Calculated properties

gaseous TiCp2Cl, name: chlorobis(cyclopentadienyl)titanium; PBE0-D3(BJ)//ωB97X-D3(BJ) (remark: not checked against measurements); vertical ionisation energy (VIE) 6.79 eV; adiabatic ionization energy 6.76 eV; vertical EA 0.49 eV; AEA 0.77 eV; vertical detachment energy of the anion 0.94 eV
gaseous Ca(allyl), name: (allyl)calcium; ωB97M-V//ωB97X-D3(BJ) (remark: not checked against measurements); vertical ionisation energy (VIE) 5.21 eV; adiabatic ionization energy 5.15 eV; vertical EA 0.74 eV; AEA 0.84 eV; vertical detachment energy of the anion 0.86 eV
gaseous Mo(NtBu), name: (tert-butylimido)molybdenum; B2GP-PLYP-D3(BJ)//ωB97X-D3(BJ) (remark: not checked against measurements; a ground state's spin is unsure; spin-contaminated); vertical ionisation energy (VIE) 6.03 eV; adiabatic ionization energy 6.00 eV; vertical EA 0.27 eV; AEA 0.62 eV
gaseous GeI3, name: triiodogermyl radical; PBE0-D3(BJ)//ωB97X-D3(BJ) (remark: not checked against measurements); vertical ionisation energy (VIE) 8.23 eV; adiabatic ionization energy 7.63 eV; AEA 3.67 eV